DFT results

At the transition-state theory on rev-vdW-DF2//r2SCAN+rVV10 level, tris(methylcyclopentadienyl)yttrium adsorbed on a full inhibitor layer of aniline (bound by aniline → C6H6N* + ½ H2; 2.7 per nm²), less one molecule per cell, on pristine W(110) (1.48 nm² cell, gas at 10 Pa) (remark: not checked against measurements; with estimated vibrations) shows a log10 of the fractional coverage of physisorbed or chemisorbed intact molecules in equilibrium with the gas at 250 °C, not counting reactions of -1.4.
At the transition-state theory on optB88-vdW//r2SCAN+rVV10 level, (cyclopentadienyl)tris(dimethylamido)hafnium adsorbed on a full inhibitor layer of butyl(dimethylamino)dimethylsilane (bound by SiMe2(nBu)(NMe2) → SiC8H20N* + ½ H2; 1.9 per nm²) on pristine Ru(0001) (1.57 nm² cell, gas at 10 Pa) (remark: not checked against measurements; with estimated vibrations) shows a log10 of the fractional coverage of physisorbed or chemisorbed intact molecules in equilibrium with the gas at 250 °C, not counting reactions of -6.2.
At the transition-state theory on optB88-vdW//r2SCAN+rVV10 level, tetraisopropoxohafnium adsorbed on a full inhibitor layer of aniline (bound by aniline + OH* → C6H6N* + H2O; 4.2 per nm²), less one molecule per cell, on amorphous HfO₂ surface bearing 6.7 OH groups per nm² (1.19 nm² cell, gas at 10 Pa) (remark: not checked against measurements; crowded by its periodic images; one patch of a glass that a learned potential made; with estimated vibrations) shows a log10 of the fractional coverage of physisorbed or chemisorbed intact molecules in equilibrium with the gas at 250 °C, not counting reactions of -3.3.
According to transition-state theory on rev-vdW-DF2//r2SCAN+rVV10, hydridodimethylaluminium adsorbed on a full inhibitor layer of butanethiol (bound by BuSH → C4H9S* + ½ H2; 5.6 per nm²) on bare TiN(100) (1.78 nm² cell, gas at 10 Pa) (remark: not checked against measurements; its electronic state is in doubt; the reference layer relaxed to a lower form; with estimated vibrations) has a log10 of the fractional coverage of physisorbed or chemisorbed intact molecules in equilibrium with the gas at 250 °C, not counting reactions of -9.4.